According to r2SCAN+U, orthorhombic CoKO₂ (Pna2₁) has a largest atomic magnetic moment of 2.69 μB, a spontaneous magnetization of 0.00 T and a FM stabilisation energy against the most favourable competing order of -264 meV per magnetic atom.